crystal	symmetry	case	functional	remark	result
the reaction CH3CH(CH3)N* → CH3C(CH3)N* + H* on Al/Cu-terminated θ-CuAl2(101)	-	-	r²SCAN+rVV10//rev-vdW-DF2	the same calculation in rev-vdW-DF2 missed its lab check	forward barrier E_a,fwd, referenced to the adsorbed reactant 1.41 eV
monoclinic zirconia	P2_1/c, monoclinic	Si incorporated on the Zr sublattice adjacent to Nb incorporated on the Zr sublattice, charge 0, spin 1/2, about C1 symmetry, nucleus: Nb with 7 O at 2.00 to 2.51 Å, part of the defect and with the most spin	DD-PBE0 on HSE06 geometries	-	net unpaired spin inside the atomic Voronoi polyhedron 0.738 electrons
clean Ni(100) slab	-	etch step HF(g) → F (on 2 Ni) + H (on 2 Ni) (HF breaking its H-F bond), cell area 0.96 nm²	rev-vdW-DF2//r²SCAN+rVV10	not checked against measurements	forward activation barrier starting from the adsorbed reactant 0.21 eV; relative energy of the transition state, with the separated reactants as zero 0.14 eV; activation energy of the reverse reaction 0.96 eV; overall barrier (largest rise from any state to a later one) 0.21 eV
heavily zinc-doped GaSb (F-43m, 1.1×10²¹ dopant atoms/cm³ on 6.25% of the gallium sites)	-	non-SOC calculation, ordered array of charge-neutral dopants, undoped r2SCAN+rVV10 cell parameters	TASK on r²SCAN geometries	not checked against measurements	number of mobile holes per impurity atom 1
surface reaction Ru(acac)2(CO)2* -> Ru(CH3C(O)CHC(CH2)O)(acac)(CO)2* + H* on the (10-15) surface of Ru precovered with 5.9 CO per nm²	-	1.69 nm² cell, acac: acetylacetonate	rev-vdW-DF2	this method missed its lab check on clean surfaces' barriers; any barrier to entering the layer is left out	E_TS relative to the gas-phase reactant -2.10 eV
oxygen vacancy with 2 incorporated hydrogen atoms near the interface of amorphous HfO2 on amorphous SiO2	-	2.0 Å into the a-HfO2 from interface 1	HISS	one site in one model; not checked against measurements	E_b relative to 2 free H atoms (positive if bound), at fixed charge q = 0 5.47 eV; energy required to remove 2 H as free atoms, with E_F at the CBM of amorphous HfO2 3.66 eV
α-alumina	-	Zn incorporated on the Al sublattice adjacent to C incorporated on the Al sublattice, charge +3, spin 3/2, about C3 symmetry, nucleus: Zn with 3 O at 1.88 Å, part of the defect, 5.19 Å from the atom with the most spin	PBEsol on HSE06 geometries	a state with opposed spins is lower; the ground state is unsure	⁶⁷Zn quadrupolar coupling constant C_Q 45.9 MHz; net unpaired spin inside the atomic Voronoi polyhedron 0.000 electrons
F-43m InAs containing 5.6×10²⁰ cm⁻³ of Sc_In defects (3.12% of In sites)	-	non-SOC calculation, ordered array of charge-neutral dopants, undoped r2SCAN+rVV10 cell parameters	LAK on r²SCAN geometries	not checked against measurements	centre of the Sc d level in the conduction band measured from the top of the valence band 2.21 eV; lower edge of the Sc d level in the conduction band relative to the VBM 1.96 eV; upper edge of the scandium d resonance in the conduction band with respect to the valence-band maximum 3.02 eV; fractional occupancy f of the Sc d resonance in the conduction band 0.0 %; weight on the Sc site of the Sc d level in the CB 49 %
vapor-phase conversion of SiH3I and AlH3 into SiH4 and AlH2I by exchange of ligands	-	-	PBE0-D3(BJ)//ωB97X-D3(BJ)	not checked against measurements	heat of reaction ΔH at 298 K -75.1 kJ mol⁻¹
α-quartz SiO2(0001) with 9.7 geminal silanols per nm²	-	band of the bend of OH bonded to Si (mixed with the symmetric Si-O stretch of OH bonded to Si; the lower in wavenumber of 2 such; one mode per cell) at the reacting site after the step O-H* + HfCl4 → O-HfCl3* + HCl, simulation cell of 1.4 nm²	PBEsol	such values missed their lab check in r2SCAN+rVV10; the product may have lower forms; less sure, as it couples to atoms that were held	harmonic vibrational wavenumber ν̃ 851 1/cm
4H-silicon carbide	P6_3mc, hexagonal	O incorporated on the C sublattice adjacent to Mg incorporated on the Si sublattice, most stable geometry for each charge state	HSE06	not checked against measurements	lowest of the three principal elastic dipole components, charge -1, Fermi level pinned to the VBM (positive = lattice dilation) 5.5 eV; middle of the three eigenvalues of the elastic dipole P, charge state q = -1, Fermi level pinned at the VBM, P > 0 for expansion 8.4 eV; maximum principal elastic dipole, charge -1, E_F − E_VBM = 0 (positive for expansion) 17.5 eV
reaction Hf(cyclo[CCHCHCHCH])(Cp)* → Hf(Cp)* + cyclo[CCHCHCHCH]* on Hf/N-terminated HfN(100)	-	-	optB88-vdW//rev-vdW-DF2	this method puts whole depositions too far uphill	ΔE_rxn (species adsorbed separately) 1.14 eV